{"compound": "rhombohedral BaSrBiSbO6", "space_group": "R3", "method": "r²SCAN", "net magnetic moment [μB per atom]": 0.00}
{"compound": "monoclinic V15FeC8", "space_group": "Cm", "method": "r²SCAN", "shear modulus [GPa]": 113, "Young's modulus [GPa]": 290}
{"compound": "monoclinic Dy2NiSi2", "space_group": "C2/m", "method": "r2SCAN+rVV10", "density [g/cm³]": 7.88, "energy above competing phases [meV/atom]": 5, "states at Fermi level [per eV per atom]": 0.47}
{"compound": "KMg4(PO4)3", "space_group": "P-1", "method": "r²SCAN", "mean surface energy of the equilibrium shape [J/m²]": 0.791, "share of the equilibrium shape on its main form of face [%]": 27, "flatness of the equilibrium shape": 1.04, "elongation of the equilibrium shape": 1.37, "sphericity of the equilibrium shape": 0.89, "formation energy of a 5 nm particle [eV per atom]": -2.728}